Calculated properties

When fluorine replacing oxygen adjacent to hafnium replacing aluminum in θ-Al2O3 [C2/m, #12] (charge -1, spin 1/2, on the O site with 3 Al at a mean 1.83 Å and the Al site with 6 O at a mean 1.93 Å, about C1 symmetry, nucleus: F with 2 Al at 1.88 to 1.93 Å and 1 Hf at 2.20 Å, part of the defect, 2.2 Å from the atom with the most spin) is calculated with r²SCAN on HSE06 geometries (remark: in a test radical the isotropic part was over 25% off the all-electron value), the isotropic ¹⁹F hyperfine coupling a is 75.6 MHz and the axial ¹⁹F hyperfine coupling b (A∥ = a + 2b) is 34.0 MHz.